{"compound": "bismuth ferrite (BiFeO3)", "space_group": "P2/c, no. 13", "method": "the learned potential PET-OMATPES, at its own relaxed structure and not DFT's", "MLFF-relaxed volume [A^3/atom]": 16.39, "formation energy from geometry optimization with a machine learning interatomic potential alone [eV per atom]": -1.371, "energy above the convex hull after relaxation with a machine-learned potential alone [meV per atom]": 59}
{"compound": "AlHTe", "space_group": "Pmn21, no. 31", "method": "a learned potential, which relaxed it where DFT didn't", "MLFF-relaxed volume [A^3/atom]": 24.30, "formation energy from geometry optimization with a machine learning interatomic potential alone [eV per atom]": -0.297, "energy above the convex hull after relaxation with a machine-learned potential alone [meV per atom]": 51}
{"compound": "In2OsO6", "space_group": "P42/mnm, no. 136", "method": "the learned potential PET-MAD, at its own relaxed structure and not DFT's", "MLFF-relaxed volume [A^3/atom]": 12.15, "formation energy from geometry optimization with a machine learning interatomic potential alone [eV per atom]": -1.447, "energy above the convex hull after relaxation with a machine-learned potential alone [meV per atom]": 56}
{"compound": "CoOsAsO6", "space_group": "P312, no. 149", "method": "a learned potential, which relaxed it where DFT didn't", "MLFF-relaxed volume [A^3/atom]": 10.33, "formation energy from geometry optimization with a machine learning interatomic potential alone [eV per atom]": -1.225, "energy above the convex hull after relaxation with a machine-learned potential alone [meV per atom]": 78}
{"compound": "LiMnC3N3", "space_group": "R-3, no. 148", "method": "a learned potential, which relaxed it where DFT didn't", "MLFF-relaxed volume [A^3/atom]": 13.27, "formation energy from geometry optimization with a machine learning interatomic potential alone [eV per atom]": -0.118, "energy above the convex hull after relaxation with a machine-learned potential alone [meV per atom]": 227}
{"compound": "K2MoS3", "space_group": "P321", "method": "a learned potential, which relaxed it where DFT didn't", "MLFF-relaxed volume [A^3/atom]": 26.29, "formation energy from geometry optimization with a machine learning interatomic potential alone [eV per atom]": -1.047, "energy above the convex hull after relaxation with a machine-learned potential alone [meV per atom]": 49}
{"compound": "Li2Ni4As3", "space_group": "I4/mmm, no. 139", "method": "the learned potential PET-OMATPES, at its own relaxed structure and not DFT's", "MLFF-relaxed volume [A^3/atom]": 14.08, "formation energy from geometry optimization with a machine learning interatomic potential alone [eV per atom]": -0.459, "energy above the convex hull after relaxation with a machine-learned potential alone [meV per atom]": 32}
{"compound": "MgMn6Zn2Sn4", "space_group": "P6/mmm", "method": "a learned potential, which relaxed it where DFT didn't", "MLFF-relaxed volume [A^3/atom]": 17.46, "formation energy from geometry optimization with a machine learning interatomic potential alone [eV per atom]": -0.029, "energy above the convex hull after relaxation with a machine-learned potential alone [meV per atom]": 55}
{"compound": "YO3H3", "space_group": "R3c, no. 161", "method": "a learned potential, which relaxed it where DFT didn't", "MLFF-relaxed volume [A^3/atom]": 10.68, "formation energy from geometry optimization with a machine learning interatomic potential alone [eV per atom]": -2.123, "energy above the convex hull after relaxation with a machine-learned potential alone [meV per atom]": 71}
{"compound": "NaRh2H7", "space_group": "Cmmm, no. 65", "method": "the learned potential PET-MAD, at its own relaxed structure and not DFT's", "MLFF-relaxed volume [A^3/atom]": 7.92, "formation energy from geometry optimization with a machine learning interatomic potential alone [eV per atom]": -0.102, "energy above the convex hull after relaxation with a machine-learned potential alone [meV per atom]": 57}
{"compound": "K3CO4", "space_group": "P1, no. 1", "method": "the learned potential PET-MAD, at its own relaxed structure and not DFT's", "MLFF-relaxed volume [A^3/atom]": 17.12, "formation energy from geometry optimization with a machine learning interatomic potential alone [eV per atom]": -1.710, "energy above the convex hull after relaxation with a machine-learned potential alone [meV per atom]": 31}
{"compound": "Cs3NiO6", "space_group": "P-1, no. 2", "method": "a learned potential, which relaxed it where DFT didn't", "MLFF-relaxed volume [A^3/atom]": 23.59, "formation energy from geometry optimization with a machine learning interatomic potential alone [eV per atom]": -1.064, "energy above the convex hull after relaxation with a machine-learned potential alone [meV per atom]": 54}
{"compound": "LaCo4B", "space_group": "P6/mmm", "method": "a learned potential, which relaxed it where DFT didn't", "MLFF-relaxed volume [A^3/atom]": 12.97, "formation energy from geometry optimization with a machine learning interatomic potential alone [eV per atom]": -0.178, "energy above the convex hull after relaxation with a machine-learned potential alone [meV per atom]": 32}
{"compound": "Li6Bi4O9", "space_group": "C2/m, no. 12", "method": "a learned potential, which relaxed it where DFT didn't", "MLFF-relaxed volume [A^3/atom]": 12.90, "formation energy from geometry optimization with a machine learning interatomic potential alone [eV per atom]": -1.620, "energy above the convex hull after relaxation with a machine-learned potential alone [meV per atom]": 58}
{"compound": "lithium thioantimonate (Li3SbS4)", "space_group": "I-42d, no. 122", "method": "a learned potential, which relaxed it where DFT didn't", "MLFF-relaxed volume [A^3/atom]": 20.63, "formation energy from geometry optimization with a machine learning interatomic potential alone [eV per atom]": -0.897, "energy above the convex hull after relaxation with a machine-learned potential alone [meV per atom]": 125}
{"compound": "lithium aluminum disulfide (LiAlS2)", "space_group": "P3121, no. 152", "method": "a learned potential, which relaxed it where DFT didn't", "MLFF-relaxed volume [A^3/atom]": 18.94, "formation energy from geometry optimization with a machine learning interatomic potential alone [eV per atom]": -1.439, "energy above the convex hull after relaxation with a machine-learned potential alone [meV per atom]": 94}
{"compound": "SrSc2ThO6", "space_group": "Pmc21, no. 26", "method": "the learned potential PET-MAD, at its own relaxed structure and not DFT's", "MLFF-relaxed volume [A^3/atom]": 13.20, "formation energy from geometry optimization with a machine learning interatomic potential alone [eV per atom]": -3.808, "energy above the convex hull after relaxation with a machine-learned potential alone [meV per atom]": 7}
{"compound": "CeMnO3", "space_group": "Pnma, no. 62", "method": "a learned potential, which relaxed it where DFT didn't", "MLFF-relaxed volume [A^3/atom]": 11.82, "formation energy from geometry optimization with a machine learning interatomic potential alone [eV per atom]": -3.010}
{"compound": "CsAg4Te2", "space_group": "R-3m, no. 166", "method": "the learned potential PET-MAD, at its own relaxed structure and not DFT's", "MLFF-relaxed volume [A^3/atom]": 34.17, "formation energy from geometry optimization with a machine learning interatomic potential alone [eV per atom]": -0.286, "energy above the convex hull after relaxation with a machine-learned potential alone [meV per atom]": 140}
{"compound": "Re4SiP3", "space_group": "R3", "method": "the learned potential PET-MAD, at its own relaxed structure and not DFT's", "MLFF-relaxed volume [A^3/atom]": 14.14, "formation energy from geometry optimization with a machine learning interatomic potential alone [eV per atom]": -0.295, "energy above the convex hull after relaxation with a machine-learned potential alone [meV per atom]": 86}
{"compound": "As5N2S8Br3", "space_group": "P1", "method": "the learned potential PET-MAD, at its own relaxed structure and not DFT's", "MLFF-relaxed volume [A^3/atom]": 30.30, "formation energy from geometry optimization with a machine learning interatomic potential alone [eV per atom]": 0.020, "energy above the convex hull after relaxation with a machine-learned potential alone [meV per atom]": 223}
{"compound": "ordered K0.5Li0.5N3", "space_group": "C2/m, no. 12", "method": "a learned potential, which relaxed it where DFT didn't", "MLFF-relaxed volume [A^3/atom]": 14.31, "formation energy from geometry optimization with a machine learning interatomic potential alone [eV per atom]": 0.023, "energy above the convex hull after relaxation with a machine-learned potential alone [meV per atom]": 121}
{"compound": "Ba2La7Sb7Te4", "space_group": "I4/mmm", "method": "the learned potential PET-MAD, at its own relaxed structure and not DFT's", "MLFF-relaxed volume [A^3/atom]": 36.33, "formation energy from geometry optimization with a machine learning interatomic potential alone [eV per atom]": -1.567, "energy above the convex hull after relaxation with a machine-learned potential alone [meV per atom]": 71}
{"compound": "NbVSBr5", "space_group": "P2/m, no. 10", "method": "the learned potential PET-OMATPES, at its own relaxed structure and not DFT's", "MLFF-relaxed volume [A^3/atom]": 27.44, "formation energy from geometry optimization with a machine learning interatomic potential alone [eV per atom]": -1.092, "energy above the convex hull after relaxation with a machine-learned potential alone [meV per atom]": 58}